Formula	Symmetry	Case	Functional	Remark	Result	lab value
Pb4Hf3TeO13	R3m	-	DFT-r2SCAN	-	volume 14.6 Å³ per atom	-
Ta-Pd-Au compound Ta3Pd7Au2	I4/mmm	(116) surface plane	DFT-r2SCAN	-	work function 4.85 eV	-
8H-carborundum	P63mc	(0001) surface plane	DFT-r2SCAN	may be polar	surface energy 4.27 J/m²	SiC (hexagonal, P63mc): mean surface energy = 3 J/m²
Mn-Co-Ga compound Mn3Co4Ga	R-3m	-	DFT-r2SCAN	-	density 8.31 g/cm³; energy above competing phases 28 meV/atom; cohesive energy 4.11 eV/atom; states at Fermi level 0.39 per eV per atom	-